r2SCAN meta-GGA gives Lu3Y13O24 (space group C2) a highest longitudinal piezoelectric constant e of 0.04 C/m², a maximum longitudinal piezoelectric coefficient d33* of 0.2 pC/N, a highest piezoelectric d constant for shear deformation of 0.5 pC/N, an absolute value of the hydrostatic piezoelectric charge coefficient of 0.1 pC/N, a longitudinal g_max of 2.0 mV m/N and a max. thickness-mode k² of 0.0 %.